DFT results

HSE06 gives lanthanum thorium oxide (La2Th5O13) [R-3m, no. 166] a theoretical minimum direct band gap of 5.66 eV. HSE06 predicts that lithium technetium chloride (Li2TcCl6) [P-31m, no. 162] has a theoretical minimum direct band gap of 2.81 eV. HSE06 gives BiBaO2Br [Cmmm, no. 65] a theoretical minimum direct band gap of 3.77 eV. HSE06 predicts that NiAs-type BaO [P63/mmc, no. 194] has a theoretical minimum direct band gap of 3.84 eV. In experiments on BaO (NaCl type, Fm-3m), the smallest direct gap is 3.98 eV (single crystal, 2 K, direct gap at X point). HSE06 gives GeIrS [P21/c, no. 14] a theoretical minimum direct band gap of 1.56 eV. r²SCAN+rVV10 gives RbBa4Sb3O [I4/mcm] a theoretical minimum direct band gap of 1.28 eV. HSE06 predicts that Lu2AuO2F3 [R-3m] has a theoretical minimum direct band gap of 4.07 eV. HSE06 gives lead magnesium selenide (Pb2Mg5Se7) [R-3m, no. 166] a theoretical minimum direct band gap of 2.10 eV.